Computed values

Within PET-OMat-S (machine-learned potential), Zr3PtNi2Zn3 (space group P-62m) is found to have a lowest optical phonon frequency at Γ (imaginary shown as negative) of 90.18 cm-1. Within DFT-r2SCAN, Cl2 Hf1 I4 Rb2 (space group C2/m) is found to have a lowest optical phonon frequency at Γ (imaginary shown as negative) of 11.07 cm-1, an ε$_∞$ (isotropic average) of 3.518 and a static refractive index n(0) averaged over directions of 1.876. Zn3Al (space group C2/m) (-2% biaxial strain in the (010) plane) was studied in DFT-HSE06, where its lowest optical phonon frequency at Γ (imaginary shown as negative) equals 78.90 cm-1. C1 N2 Nb3 (space group I4/mmm) was studied in DFT-PBEsol, where its lowest optical phonon frequency at Γ (imaginary shown as negative) equals 126.6 cm-1. Within r²SCAN+D3(BJ), Ge1 In1 S1 Sb1 (space group P3m1) (constrained to the InGeAsS lattice) is found to have a lowest optical phonon frequency at Γ (imaginary shown as negative) of 44.82 cm-1. Within DFT-PBEsol, Cd2 Pb1 Se4 Zn1 (space group Pm) is found to have a lowest optical phonon frequency at Γ (imaginary shown as negative) of 18.53 cm-1. Within SevenNet-l3i5 (machine-learned potential), Fe1 Ga1 In1 Mn1 (space group Pmmm) (biaxial ε$_∥$ = -1%, (010) plane) (remark: doubtful: it relaxed to a cell whose proportions differ from the given one's by over 8%) is found to have a lowest optical phonon frequency at Γ (imaginary shown as negative) of 71.16 cm-1. Within PET-OMat-S (machine-learned potential), PbGe4SSe4 (space group R3m) is found to have a lowest optical phonon frequency at Γ (imaginary shown as negative) of 30.80 cm-1. Sr2FeAgO6 (space group R-3) was studied in DFT-PBEsol, where its lowest optical phonon frequency at Γ (imaginary shown as negative) equals 32.54 cm-1. Within DFT-r2SCAN, Ba1 Mg3 Se4 (space group P6$_3$/mmc) is found to have a lowest optical phonon frequency at Γ (imaginary shown as negative) of 31.63 cm-1, an ε$_∞$ (isotropic average) of 5.867, a static refractive index n(0) averaged over directions of 2.422 and an extraordinary minus ordinary refractive index of 0.102. LiAgAl2Se4 (space group I-4) was studied in DFT-r2SCAN, where its lowest optical phonon frequency at Γ (imaginary shown as negative) equals 49.06 cm-1. F6 Sn1 Zn1 (space group R-3) (biaxial ε$_∥$ = -3%, (0001) plane) was studied in DFT-r2SCAN, where its lowest optical phonon frequency at Γ (imaginary shown as negative) equals 134.2 cm-1, its ε$_∞$ (isotropic average) equals 2.302, its static refractive index n(0) averaged over directions equals 1.517 and its extraordinary minus ordinary refractive index equals 0.021. Cd5 Te6 Zn1 (space group R3) was studied in DFT-PBEsol, where its lowest optical phonon frequency at Γ (imaginary shown as negative) equals 28.51 cm-1. Within DFT-PBEsol, MgCd5S6 (space group R3) (on the lattice of MgCd5Se6) is found to have a lowest optical phonon frequency at Γ (imaginary shown as negative) of 52.37 cm-1. Within HSEsol, Rh1 Ru2 (space group P-6m2) is found to have a lowest optical phonon frequency at Γ (imaginary shown as negative) of 88.37 cm-1. RhPt2NiAl4 (space group Cmmm) was studied in DFT-PBEsol, where its lowest optical phonon frequency at Γ (imaginary shown as negative) equals 70.25 cm-1. Within r²SCAN+rVV10, Ni5 P1 Te2 (space group I4/mmm) (constrained to the Ni$_5$AsTe$_2$ lattice) is found to have a lowest optical phonon frequency at Γ (imaginary shown as negative) of 82.43 cm-1. CaAl2C2 (space group P-3m1) was studied in PET-OMAD-S (machine-learned potential), where its lowest optical phonon frequency at Γ (imaginary shown as negative) equals 198.1 cm-1. C8 Ge1 Si7 (space group F-43m) was studied in GFN1-xTB (tight binding), where its lowest optical phonon frequency at Γ (imaginary shown as negative) equals 183.1 cm-1. Within DFT-PBEsol, Pt1 Te1 Y2 (space group R3m) is found to have a lowest optical phonon frequency at Γ (imaginary shown as negative) of 88.93 cm-1. Within DFT-PBEsol, Ga4 Mn1 Re3 Si4 (space group I4mm) (under uniaxial strain of +3% in the [110] direction, other dimensions fixed) is found to have a lowest optical phonon frequency at Γ (imaginary shown as negative) of 97.92 cm-1. TiRh7 (space group Fm-3m) (+3% biaxial strain in the (001) plane) was studied in DFT-PBEsol, where its lowest optical phonon frequency at Γ (imaginary shown as negative) equals 99.70 cm-1. Within MACE-MPA-0 (machine-learned potential), Al2 La1 Lu1 O6 (space group P3m1) is found to have a lowest optical phonon frequency at Γ (imaginary shown as negative) of 38.83 cm-1. Cu5 Ni1 (space group P2/m) was studied in DFT-r2SCAN, where its lowest optical phonon frequency at Γ (imaginary shown as negative) equals 102.5 cm-1. Al3 As1 In4 P6 (space group Cm) was studied in DFT-r2SCAN, where its lowest optical phonon frequency at Γ (imaginary shown as negative) equals 59.72 cm-1, its ε$_∞$ (isotropic average) equals 8.713 and its static refractive index n(0) averaged over directions equals 2.952. Rb2Li2ThO4 (space group C2/m) (+2.25% biaxial strain in the (010) plane, other dimensions held) was studied in DFT-r2SCAN, where its lowest optical phonon frequency at Γ (imaginary shown as negative) equals 37.11 cm-1, its ε$_∞$ (isotropic average) equals 3.166 and its static refractive index n(0) averaged over directions equals 1.779. Within DFT-r2SCAN, InAlSi2 (space group P4/mmm) is found to have a lowest optical phonon frequency at Γ (imaginary shown as negative) of 52.55 cm-1. Within DFT-PBEsol, C1 Ge3 Pb2 Sn2 (space group Pmm2) is found to have a lowest optical phonon frequency at Γ (imaginary shown as negative) of 28.58 cm-1. Within DFT-PBEsol, Al4 As2 In1 N3 (space group R3m) is found to have a lowest optical phonon frequency at Γ (imaginary shown as negative) of 42.03 cm-1. Within DFT-PBEsol, Al2 As3 P1 Sr3 (space group C2) (-1.2% uniaxial deformation along [100]) is found to have a lowest optical phonon frequency at Γ (imaginary shown as negative) of 55.38 cm-1. Within DFT-PBEsol, Ge1 Ni1 Sr2 (space group R3m) is found to have a lowest optical phonon frequency at Γ (imaginary shown as negative) of 76.55 cm-1, a ρ$_{ab}$ (phonon-limited, 300 K) of 37.13 μΩ-cm, a phonon contribution to the c-axis resistivity at 300 K of 329.4 μΩ-cm, an electron-phonon coupling constant λ of 0.391 and an average distance an electron travels between collisions at 300 K of 7.732 nm. Within SevenNet-0 (machine-learned potential), Ag2 Ga1 Ge1 Sr1 (space group I4mm) is found to have a lowest optical phonon frequency at Γ (imaginary shown as negative) of 41.90 cm-1.